Within a learned potential, on slabs that it relaxed and DFT didn't, Li2NiF4 (Cmmm, orthorhombic) is found to have an average surface energy of the equilibrium crystal shape from slabs relaxed with a machine-learned potential rather than DFT of 0.42 J/m2, an area fraction of the dominant facet family in the Wulff shape (MLIP-relaxed slabs, no DFT relaxation) of 33 %, a Wulff shape flatness (MLIP-relaxed slabs, no DFT relaxation) of 1.01, an elongation of the Wulff polyhedron based on surface slabs relaxed by a machine-learned force field instead of DFT of 1.14 and a Wulff particle sphericity Ψ (surface slabs relaxed by a machine-learning force field, not DFT) of 0.92.
La2H2Se (P-3m1, trigonal) (face: (0 0 1)) was studied in a learned potential, on slabs that it relaxed and DFT didn't, where its average surface energy of the equilibrium crystal shape from slabs relaxed with a machine-learned potential rather than DFT equals 0.89 J/m2, its area fraction of the dominant facet family in the Wulff shape (MLIP-relaxed slabs, no DFT relaxation) equals 82 %, its Wulff shape flatness (MLIP-relaxed slabs, no DFT relaxation) equals 1, its elongation of the Wulff polyhedron based on surface slabs relaxed by a machine-learned force field instead of DFT equals 1.1, its Wulff particle sphericity Ψ (surface slabs relaxed by a machine-learning force field, not DFT) equals 0.86 and its A({001})/A_total in the Wulff construction (slabs relaxed by MLIP only, not DFT) equals 9 %.
Y3CNF2 (R3m, rhombohedral) was studied in a learned potential, on slabs that it relaxed and DFT didn't, where its average surface energy of the equilibrium crystal shape from slabs relaxed with a machine-learned potential rather than DFT equals 0.82 J/m2, its area fraction of the dominant facet family in the Wulff shape (MLIP-relaxed slabs, no DFT relaxation) equals 51 %, its Wulff shape flatness (MLIP-relaxed slabs, no DFT relaxation) equals 2.52, its elongation of the Wulff polyhedron based on surface slabs relaxed by a machine-learned force field instead of DFT equals 1 and its Wulff particle sphericity Ψ (surface slabs relaxed by a machine-learning force field, not DFT) equals 0.74.
Lu2O2Te (P-3m1, trigonal) was studied in a learned potential, on slabs that it relaxed and DFT didn't, where its average surface energy of the equilibrium crystal shape from slabs relaxed with a machine-learned potential rather than DFT equals 0.66 J/m2, its area fraction of the dominant facet family in the Wulff shape (MLIP-relaxed slabs, no DFT relaxation) equals 90 %, its Wulff shape flatness (MLIP-relaxed slabs, no DFT relaxation) equals 1, its elongation of the Wulff polyhedron based on surface slabs relaxed by a machine-learned force field instead of DFT equals 1.4 and its Wulff particle sphericity Ψ (surface slabs relaxed by a machine-learning force field, not DFT) equals 0.81.